Q: What does HSE06 hybrid DFT give for V2Ir2Ge7Si2 [Imm2, no. 44]?
A: The formation energy per atom is -0.3 eV per atom.

Q: What does r2SCAN meta-GGA give for Sr2Ir [Fm-3m, no. 225]?
A: The formation energy per atom is -0.1 eV per atom.

Q: What does r2SCAN meta-GGA give for MgCd3 [Pm-3m]?
A: The formation energy per atom is -0.1 eV per atom.
When MgCd3 (P63/mmc) is measured, the formation enthalpy is -20.8 kJ/mol (298 K).

Q: What does r2SCAN+U give for Fe2O2(SO4) [I4/mcm, no. 140]?
A: The formation energy per atom is -1.5 eV per atom.

Task: estimate the r2SCAN+rVV10 result for RhAsSe [Pbca, no. 61].
Answer: formation energy per atom -0.7 eV per atom

Q: What does r2SCAN meta-GGA give for CaGdCo4As4 [P4/mmm]?
A: The formation energy per atom is -0.7 eV per atom.

Q: What does r2SCAN meta-GGA give for Pt7Al3O6 [P3m1]?
A: The formation energy per atom is -1.6 eV per atom.

Task: estimate the r2SCAN meta-GGA result for rubidium phosphate [Pnma, no. 62].
Answer: formation energy per atom -2.4 eV per atom

Q: What does r2SCAN meta-GGA give for W4Re2C5 [R3m, no. 160]?
A: The formation energy per atom is -0.1 eV per atom.

Q: What does r2SCAN meta-GGA give for Pd2S [P4/mmm, no. 123]?
A: The formation energy per atom is -0.1 eV per atom.

Task: estimate the HSE06 hybrid DFT result for trirutile Al2TeO6.
Answer: formation energy per atom -2.2 eV per atom

Q: What does r2SCAN meta-GGA give for MnCo3Al2 [P4/mmm, no. 123]?
A: The formation energy per atom is -0.4 eV per atom.

Task: estimate the r2SCAN meta-GGA result for NaScTi2O6 [R3, no. 146].
Answer: formation energy per atom -3.3 eV per atom

Task: estimate the r2SCAN meta-GGA result for ordered Mg0.5Zn0.5In2GeP4 [P-42m, no. 111].
Answer: formation energy per atom -0.3 eV per atom

Q: What does r2SCAN meta-GGA give for Be2GeO4 [Pnma, no. 62]?
A: The formation energy per atom is -2.4 eV per atom.

Task: estimate the r2SCAN meta-GGA result for CdAl2GeP4 [I-42m, no. 121].
Answer: formation energy per atom -0.5 eV per atom

Q: What does r2SCAN meta-GGA give for HfBi [P4/nmm]?
A: The formation energy per atom is -0.2 eV per atom.

Task: estimate the r2SCAN meta-GGA result for dinickel boride [I4/mcm, no. 140].
Answer: formation energy per atom -0.3 eV per atom
When it is measured, the formation enthalpy is -63.8 kJ/mol, or -0.22 eV/atom (tetragonal, 298 K).

Task: estimate the r2SCAN+rVV10 result for aluminum monoselenide [R3m, no. 160].
Answer: formation energy per atom -0.8 eV per atom

Q: What does r2SCAN+rVV10 give for ordered Cs1.5Rb0.5PbGe [C2, no. 5]?
A: The formation energy per atom is -0.3 eV per atom.

Task: estimate the r2SCANh result for PbTiMoO6 [P3, no. 143].
Answer: formation energy per atom -2.4 eV per atom

Q: What does r2SCAN meta-GGA give for Ti5O [Immm]?
A: The formation energy per atom is -0.9 eV per atom.

Task: estimate the r2SCAN+rVV10 result for Zn4Sb3Te [I-42m, no. 121].
Answer: formation energy per atom 0.0 eV per atom

Task: estimate the r2SCAN+U result for FeAu2RhO4 [P2/m, no. 10].
Answer: formation energy per atom -0.9 eV per atom